Simulation summary

NbWMo2O8 [P1]
functional: PBE+D3(BJ)
density of electronic states g(E) within roughly 0.4 eV on either side of the Fermi level: 0.129 states/eV per atom
alloy formation enthalpy from the Cm parent compounds WMoO₄ and NbMoO₄: -15.33 meV per atom

Ge2SbGaTe5 [P3m1], neutral Ge vacancy (site 2 of 2), 36-atom cell
functional: optB88-vdW
density of electronic states g(E) within roughly 0.4 eV on either side of the Fermi level: 0.368 states/eV per atom

TiPdSi₂ (titanium palladium silicide) [No. 31], point defect Pd_Ti×, 32-atom supercell
functional: r2SCAN meta-GGA
density of electronic states g(E) within roughly 0.4 eV on either side of the Fermi level: 0.383 states/eV per atom

CePd2Si2 [I4/mmm], Ga substituting for Si, under -1.6% of biaxial strain in the (001) plane, 1 in 10
functional: DFT (PBEsol)
density of electronic states g(E) within roughly 0.4 eV on either side of the Fermi level: 1.605 states/eV per atom
spin polarisation of the electronic states near the Fermi level: 14.93 %
largest local spin magnetic moment μ_spin: 0.198 Bohr magnetons

ReSSe, ultrathin sheet
functional: WC
density of electronic states g(E) within roughly 0.4 eV on either side of the Fermi level: 0.569 states/eV per atom

WMoTe₄ (tungsten molybdenum telluride), point defect Bi_Mo in a sheet, on 1 of 6 sublattice sites
functional: DFT (PBE)
density of electronic states g(E) within roughly 0.4 eV on either side of the Fermi level: 0.354 states/eV per atom

HfZr4N5 [R-3m]
functional: DFT (PBEsol)
density of electronic states g(E) within roughly 0.4 eV on either side of the Fermi level: 0.332 states/eV per atom

GeSn₇ [No. 215]
functional: DFT-LDA
density of electronic states g(E) within roughly 0.4 eV on either side of the Fermi level: 0.117 states/eV per atom

MnVO₄ (manganese vanadium oxide) [No. 65]
functional: DFT-LDA
density of electronic states g(E) within roughly 0.4 eV on either side of the Fermi level: 0.479 states/eV per atom
spin polarisation of the electronic states near the Fermi level: -23.97 %
largest local spin magnetic moment μ_spin: 2.412 Bohr magnetons

TiN [P63/mmc]
functional: DFT (PBEsol)
density of electronic states g(E) within roughly 0.4 eV on either side of the Fermi level: 0.373 states/eV per atom

Pt2AgZn [P4/mmm]
functional: r2SCAN+SOC
density of electronic states g(E) within roughly 0.4 eV on either side of the Fermi level: 0.361 states/eV per atom

Ti2CdPb [I4/mmm], neutral Pb vacancy, 32-atom cell
functional: r2SCAN meta-GGA
density of electronic states g(E) within roughly 0.4 eV on either side of the Fermi level: 0.909 states/eV per atom